First-principles data

| Crystal | Symmetry | Theory | Remark | Volume [Å³ per atom] |
|---|---|---|---|---|
| CuNiZn2S8 | P-1, No. 2 | PET-OMat-S (machine-learned potential) | - | 16.8 |
| MnFe2Co | P4mm, No. 99 | PET-OMat-S (machine-learned potential) | - | 11.4 |
| Cs2NaAlH6 | Fm-3m | PBEsol+D3(BJ) | - | 14.4 |
| CoAu3 | Pm-3m | DFT-PBE | not the ground state | 16.7 |